| compound | symmetry | functional | result |
|---|---|---|---|
| LuRuH4 | Ama2 | DFT-r2SCAN | real part of the relative permittivity at 633 nm 10; imaginary part of the relative permittivity at 633 nm 4.1 |
| LiBaScSe$_3$ | Cmcm | DFT-HSE06 | calculated energy gap 1.96 eV |